PdAg3 [I4/mmm, No. 139] by EAM (force field) → wavenumber of the lowest-lying optical phonon at the Brillouin zone centre (negative if imaginary) 117.8 cm⁻¹
Ga6P5As [P3m1, No. 156], -1% biaxial strain in the (0001) plane by revPBE → cell volume per atom 21.8 Å³ per atom
In3PSb2 [I4/mmm, No. 139], at 3 GPa by r²SCAN → cell volume per atom 24.8 Å³ per atom
Mo3S4Se2, sheet by GGA-PBEsol → CBM depth below vacuum 4.01 eV
GeSi2N4 [Pm, No. 6], -1% biaxial strain in the (001) plane by GGA-PBEsol → calculated Eg (direct) 3.442 eV
GeSn4C5 [R3m] by rev-vdW-DF2 → formation energy per atom 0.95 eV per atom
antiperovskite Cr3GaN by GGA-PBE → cell volume per atom 11.2 Å³ per atom
LaAlO3 [Imma, No. 74], at 2 GPa by GGA-PBEsol → electron band mass 0.61 m_e